Simulation summary

According to r²SCAN, Sr2YSbO6 (space group R-3) has an electronic permittivity of 3.70, an ionic permittivity of 19.0, a refractive index of 1.92, a birefringence of 0.026, a reflectance below the gap of 0.100 and an electronic polarisability of 15.9 Å³ per formula unit. At the HSE level, Mg$_2$RuH$_4$ (space group #63) shows an electronic permittivity of 5.72, a refractive index of 2.39, a birefringence of 0.362, a reflectance below the gap of 0.168 and an electronic polarisability of 10.2 Å³ per formula unit. At the r²SCAN level, KSb2(PO4)(SO4)2 (space group P-1) shows an electronic permittivity of 3.02, an ionic permittivity of 11.3, a refractive index of 1.74, a birefringence of 0.128, a reflectance below the gap of 0.072 and an electronic polarisability of 24.7 Å³ per formula unit. At the HSE level, TiCoRuAl (space group #216) shows an electronic permittivity of 29.1, a refractive index of 5.40, a birefringence of 0.000, a reflectance below the gap of 0.472 and an electronic polarisability of 11.2 Å³ per formula unit.